zinc-blende SiGe (F$\bar{4}$3m), cobalt-for-silicon substitution (Co$_{\mathrm{Si}}$), an ordered alloy, charge -1, spin 1, about Cs symmetry, nucleus: Si with 4 Ge at 2.41 to 2.42 Å, 3.9 Å from the atom with the most spin, mean of 2 alike / HSE06 (remark: rough, as it's sensitive to the k-mesh; the isotropic part lacks core polarization) / principal ²⁹Si hyperfine value (smallest in size) -2.18 MHz / principal ²⁹Si hyperfine value (middle in size) -4.60 MHz / principal ²⁹Si hyperfine value (largest in size) -5.66 MHz
4H-SiC, cadmium-for-silicon substitution (Cd$_{\mathrm{Si}}$), 4H polytype, charge -1, spin 1/2, on the hexagonal site of Si, about C1 symmetry, nucleus: Si with 4 C at 1.84 to 1.89 Å, 1.84 Å from the atom with the most spin, mean of 2 alike / HSE06 (remark: the isotropic part lacks core polarization) / principal ²⁹Si hyperfine value (smallest in size) 22.8 MHz / principal ²⁹Si hyperfine value (middle in size) 23.5 MHz / principal ²⁹Si hyperfine value (largest in size) 23.8 MHz
cubic Y2O3 (Ia-3), Si on Y's site, charge +2, spin 1/2, on the Y site with 6 O at a mean 2.28 Å, about C1 symmetry, nucleus: Si with 4 O at 1.68 to 1.69 Å, part of the defect, 2.97 Å from the atom with the most spin / HSE06 (remark: the isotropic part lacks core polarization) / principal ²⁹Si hyperfine value (smallest in size) 1.40 MHz / principal ²⁹Si hyperfine value (middle in size) 2.81 MHz / principal ²⁹Si hyperfine value (largest in size) 2.96 MHz
Si, platinum–sulfur defect pair (Pt$_{\mathrm{Si}}$–S$_{\mathrm{Si}}$), charge -1, spin 1/2, about Cs symmetry, nucleus: Si with 4 Si at 2.36 to 2.39 Å, 4.03 Å from the atom with the most spin, mean of 2 alike / HSE06 (remark: this charge is never the stable one; rough, as it's sensitive to the k-mesh; the isotropic part lacks core polarization) / principal ²⁹Si hyperfine value (smallest in size) -12.4 MHz / principal ²⁹Si hyperfine value (middle in size) -12.6 MHz / principal ²⁹Si hyperfine value (largest in size) -19.0 MHz
hafnon (HfSiO$_{4}$), boron–titanium defect pair (B$_{\mathrm{Si}}$–Ti$_{\mathrm{Hf}}$), charge 0, spin 1/2, about Cs symmetry, nucleus: Si with 4 O at 1.62 to 1.64 Å, 3.14 Å from the atom with the most spin / HSE06 (remark: a lower, rearranged state exists; the isotropic part lacks core polarization) / principal ²⁹Si hyperfine value (smallest in size) 0.63 MHz / principal ²⁹Si hyperfine value (middle in size) 1.71 MHz / principal ²⁹Si hyperfine value (largest in size) 1.98 MHz
β-Si$_{3}$N$_{4}$, aluminum–aluminum defect pair (Al$_{\mathrm{Si}}$–Al$_{\mathrm{Si}}$), charge -1, spin 1/2, about Cs symmetry, nucleus: Si with 4 N at 1.69 to 1.75 Å, 4.32 Å from the atom with the most spin, mean of 2 alike / HSE06 (remark: the isotropic part lacks core polarization) / principal ²⁹Si hyperfine value (smallest in size) 0.64 MHz / principal ²⁹Si hyperfine value (middle in size) 1.07 MHz / principal ²⁹Si hyperfine value (largest in size) 1.14 MHz
AlN, silicon–vacancy defect pair (Si$_{\mathrm{Al}}$–V$_{\mathrm{Al}}$), charge -1, spin 1/2, about C1 symmetry, nucleus: Si with 4 N at 1.68 to 1.81 Å, part of the defect, 5.02 Å from the atom with the most spin / HSE06 (remark: the isotropic part lacks core polarization) / principal ²⁹Si hyperfine value (smallest in size) -0.18 MHz / principal ²⁹Si hyperfine value (middle in size) -0.24 MHz / principal ²⁹Si hyperfine value (largest in size) -0.66 MHz
baddeleyite-type HfO$_{2}$, aluminum–silicon defect pair (Al$_{\mathrm{Hf}}$–Si$_{\mathrm{Hf}}$), charge 0, spin 1/2, about C1 symmetry, nucleus: Si with 4 O at 1.64 to 1.66 Å, part of the defect, 2.87 Å from the atom with the most spin / HSE06 (remark: a lower, rearranged state exists; the isotropic part lacks core polarization) / principal ²⁹Si hyperfine value (smallest in size) 16.5 MHz / principal ²⁹Si hyperfine value (middle in size) 18.0 MHz / principal ²⁹Si hyperfine value (largest in size) 18.8 MHz
zircon (ZrSiO$_{4}$), aluminum–hydrogen defect pair (Al$_{\mathrm{Si}}$–H$_{\mathrm{i}}$), charge +1, spin 1/2, about C1 symmetry, nucleus: Si with 4 O at 1.62 to 1.63 Å, 3.44 Å from the atom with the most spin / HSE06 (remark: the isotropic part lacks core polarization) / principal ²⁹Si hyperfine value (smallest in size) 1.59 MHz / principal ²⁹Si hyperfine value (middle in size) 2.59 MHz / principal ²⁹Si hyperfine value (largest in size) 2.73 MHz
Si2N2O (Cmc21), Ni on Si's site, charge +1, spin 5/2, about C1 symmetry, nucleus: Si with 1 O at 1.61 Å and 3 N at 1.70 to 1.75 Å, 3.06 Å from the atom with the most spin / HSE06 (remark: the isotropic part lacks core polarization) / principal ²⁹Si hyperfine value (smallest in size) 3.60 MHz / principal ²⁹Si hyperfine value (middle in size) 4.29 MHz / principal ²⁹Si hyperfine value (largest in size) 4.55 MHz
α-quartz SiO2 (P3221), Mg on Si's site next to interstitial K, charge 0, spin 1/2, about C1 symmetry, nucleus: Si with 4 O at 1.60 to 1.63 Å, 1.63 Å from the atom with the most spin / HSE06 (remark: HSE06, which gave the structure, may spread the hole too far; the isotropic part lacks core polarization) / principal ²⁹Si hyperfine value (smallest in size) 23.2 MHz / principal ²⁹Si hyperfine value (middle in size) 26.0 MHz / principal ²⁹Si hyperfine value (largest in size) 26.3 MHz